Simulation summary

We ran DFT (r2SCAN) on AlGeO3 (space group P-31m, No. 162) and found that its calculated E_g^dir is 4.104 eV.
We ran DFT (r2SCAN) on the (110) face of MoPt3 (space group Pmmm, No. 47) (film 4.5 angstroms in thickness) and found that its workfunction is 5.39 eV.
We ran hybrid DFT (HSE06) on Pd3AsSe (space group C2/m, No. 12) and found that its electronic DOS in a window of about ±0.2 eV centered on the Fermi energy is 0.444 states/eV per atom.
We ran PBEsol+DMFT on nickel replacing chromium (Ni_Cr) (site 1 of 3) in Cr3HfTi2N6 (space group P3m1, No. 156) (1 out of 12) and found that its largest long-lived d-shell local moment in the paramagnetic state is 2.688 μ_B and its largest instantaneous d-shell magnetic moment is 2.963 μ_B.
When the (100) surface of BaMoFeP2 (space group I-4m2) (3.9 Å film) is calculated with PBEsol+DMFT, the calculated energy band gap is 0.00 eV.
We ran hybrid DFT (HSE06) on a neutral scandium-on-aluminum antisite defect (Sc_Al) in YSAG (Y3Sc2Al3O12) (80-site supercell) and found that its average outward relaxation of the first-neighbor shell around the defect is 0.173 angstrom and its largest atomic shift in the host crystal is 0.191 angstrom.
When ordered CuCNTe0.25Se0.25S0.5 (space group Cm, No. 8) is calculated with DFT (r2SCAN), the hole effective mass (harmonic mean over directions) is 0.545 m₀ and the mixing enthalpy with respect to Pm Cu2C2N2SeS and Pm Cu2C2N2TeS is 1.640 meV per atom.
When TiVWMn (space group F-43m, No. 216) is calculated with DFT (r2SCAN), the unit-cell parameter a is 6.034 angstrom, the density ρ is 10.21 g/cm^3, the mean nearest-neighbour (NN) spacing is 2.613 angstrom and the separation of the closest pair of atoms is 2.613 angstrom.